Within harmonic transition-state theory on r2SCAN+rVV10//rev-vdW-DF2, the reaction Ir(C2H4)2(Cp)* → Ir(C2H4)(Cp)* + C2H4* on Ir(211) precovered with 1.6 (Cp) per nm² (surface cell area 1.82 nm²) (remark: the same calculation in rev-vdW-DF2 missed its lab check on clean surfaces' barriers; may be too fast, as any rise to the separated fragments isn't counted) is found to have a decadic logarithm of the reactive sticking coefficient at 300 °C in the absence of blocking by the layer of 0.0.
the reaction MoO2(acac)2* → MoO2(CH3C(O)CC(CH3)O)(acac)* + H* on Mo(110) precovered with 24.0 B per nm² (1.75 nm² cell, acac: acetylacetonate) was studied in harmonic transition-state theory on optB88-vdW//rev-vdW-DF2 (remark: the same calculation in rev-vdW-DF2 missed its lab check on clean surfaces' barriers; the barrier may be too high, as the path starts above the reactants' lowest state; the search may have missed a lower arrangement of the layer; may be too fast, as any rise to the separated fragments isn't counted), where its log10 of the reaction probability per gas-surface collision at 300 °C equals 0.0.
Within harmonic transition-state theory on optB88-vdW//rev-vdW-DF2, the loss of one H atom from adsorbed BH3 to the Ru(0001) surface, leaving BH2* and H*, at an oxygen precoverage of 11.8 atoms per nm² (surface cell area 1.02 nm²) (remark: the same calculation in rev-vdW-DF2 missed its lab check on clean surfaces' barriers; any barrier to entering the layer is left out) is found to have a decadic logarithm of the reactive sticking coefficient at 300 °C in the absence of blocking by the layer of 0.0.